monoclinic Ba₂Ir₃O₈ (C2/m), substitutional chlorine impurity at the oxygen site (site 2 of 3), 1 of 16 replaced
functional: DFT-r2SCAN
substitution energy: 1.07 eV

Yb2SnGe2 (P4/mbm), Al substituting for Ge, 1 in 12
functional: DFT-HSE06
remark: doubtful: it includes the strain energy of another functional's geometry
substitution energy: 0.56 eV

cubic CuSnSb (F4̄3m), substitutional cadmium impurity at the copper site, 1 of 8 replaced
functional: WC
remark: doubtful: it includes the strain energy of another functional's geometry
substitution energy: 0.43 eV

monoclinic Zr₂TiGa₂ (C2/m), substitutional scandium impurity at the titanium site, 1 of 7 replaced
functional: r²SCAN+SOC
remark: doubtful: it includes the strain energy of another functional's geometry
substitution energy: 0.04 eV

cubic Y₂V₂O₇ (Fd3̄m), substitutional hafnium impurity at the vanadium site, 1 of 8 replaced
functional: DFT-r2SCAN
remark: doubtful
substitution energy: -3.04 eV

trigonal Mg₃La₃AuIn₂ (P31m), substitutional aluminum impurity at the indium site, 1 of 12 replaced
functional: DFT-r2SCAN
substitution energy: 0.58 eV

tetragonal TaPd (P4/nmm), substitutional indium impurity at the palladium site, 1 of 16 replaced
functional: DFT-r2SCAN
substitution energy: 1.33 eV

trigonal TaB₂ (tantalum diboride) (P3̄m1), substitutional gallium impurity at the tantalum site, 1 of 18 replaced
functional: DFT-PBEsol
substitution energy: 4.04 eV

Ca8As5Se (I-4), Si substituting for As (site 1 of 2), 1 in 10
functional: DFT-HSE06
substitution energy: 2.65 eV

Zr2Si (I4/mcm), Pb substituting for Si, 1 in 8
functional: DFT (LDA)
remark: doubtful: it includes the strain energy of another functional's geometry
substitution energy: 2.04 eV

monoclinic Hf₄NiGe₄ (C2/m), substitutional tungsten impurity at the hafnium site (14-fold site), 1 of 12 replaced
functional: SG4
remark: doubtful: it includes the strain energy of another functional's geometry
substitution energy: 2.25 eV

triclinic Na₂B₂Se₇ (P1̄), substitutional potassium impurity at the sodium site, 1 of 8 replaced
functional: DFT-HSE06
remark: doubtful: the cell isn't fully relaxed
substitution energy: -0.47 eV

rhombohedral Ca₄MgIn₃ (R3̄m), substitutional silicon impurity at the indium site (14-fold site), 1 of 12 replaced
functional: DFT-r2SCAN
substitution energy: 0.55 eV

monoclinic ordered Sn₀.₃Ge₀.₆Si₀.₁ (Cm), substitutional lead impurity at the tin site (site 1 of 3), 1 of 9 replaced
functional: PET-OMAD-S (machine-learned potential)
substitution energy: 0.60 eV

monoclinic ordered Sn₀.₄Ge₀.₆ (C2/m), substitutional silicon impurity at the germanium site (site 2 of 3), 1 of 18 replaced
functional: optPBE-vdW
remark: doubtful: it includes the strain energy of another functional's geometry
substitution energy: 0.24 eV

tetragonal CsLiHgTe₂ (I4̄m2), substitutional sodium impurity at the lithium site, 1 of 5 replaced
functional: DFT-HSE06
remark: doubtful: it includes the strain energy of another functional's geometry
substitution energy: 0.32 eV